1. amorphous InGaZnO₄, O atom (bonded to 2 Ga and 1 Zn; 3.92 Å from the defect) at interstitial H (charge -1; as a hydroxyl; nearest metals Ga at 2.2 Å, Zn at 2.4 Å, Ga at 2.4 Å, In at 2.9 Å and Ga at 3.0 Å): r²SCAN (remark: such values missed their lab check; a learned potential made the glass; metals trap two of the electrons, and in HSE06 such forms are almost never as stable as charge +1; includes a lasting rearrangement of the glass) quadrupole coupling C_Q of ¹⁷O 5.43 MHz, field-gradient asymmetry η 0.23